Calculated properties

Within MS1, Cd$_{2}$GeSe$_{4}$ (space group I-4) is found to have an orientationally averaged effective hole mass (harmonic average) of 0.347 mₑ.
half-Heusler TiPtGe (space group F-43m) (uniaxial [110] strain of +1.5%) was studied in DFT (LDA), where its orientationally averaged effective hole mass (harmonic average) equals 0.658 mₑ, its strain energy per atom equals 2.174 meV atom⁻¹ and its longitudinal stress in uniaxial tension (+) or compression (−) equals 2.813 GPa.
MnPbTeO$_{6}$ (space group P312) was studied in DFT-r2SCAN (remark: not the ground state), where its orientationally averaged effective hole mass (harmonic average) equals 0.577 mₑ and its maximum spin magnetic moment on a single atom equals 2.813 μ_B.
Within DFT-r2SCAN, cesium hexafluoroosmate(V) (CsOsF$_{6}$) (space group R-3m) (uniaxial [1-100] strain of +0.5%) (remark: doubtful) is found to have an orientationally averaged effective hole mass (harmonic average) of 8.243 mₑ.